{"compound": "Co6S7", "space_group": "R3m", "method": "DFT (r2SCAN)", "net magnetic moment μ [μ_B/atom]": 0.15}
{"compound": "KMnI3", "space_group": "Pnma", "method": "r2SCAN+U", "E_f [eV/atom]": -1.19}
{"compound": "LaAuAs2", "space_group": "P21/m", "method": "DFT (r2SCAN)", "calculated band gap Eg [eV]": 0.00}
{"compound": "TlPb2TaSe5", "space_group": "I4/mcm", "method": "DFT (r2SCAN)", "average volume per atom [Å^3/atom]": 28.8}
{"compound": "Ba3AsAt3", "space_group": "I4132", "method": "hybrid DFT (HSE06)", "calculated smallest direct band-gap energy Eg,dir [eV]": 2.23}
{"compound": "Au3AsSe3", "space_group": "R3c", "method": "DD-r2SCANH with spin-orbit coupling", "smallest vertical gap relative to the band gap Eg, both from DD-r2SCANH [eV]": 0.26}
{"compound": "orthorhombic LiTiO(PO4)", "method": "DFT (r2SCAN)", "density ρ [g/cc]": 3.23, "E_hull (compound itself excluded from the hull) [meV atom⁻¹]": -11, "cohesive energy [eV/atom]": 5.82}
{"compound": "LiAgS", "space_group": "C2/m", "method": "hybrid DFT (HSE06)", "calculated smallest direct band-gap energy Eg,dir [eV]": 1.78}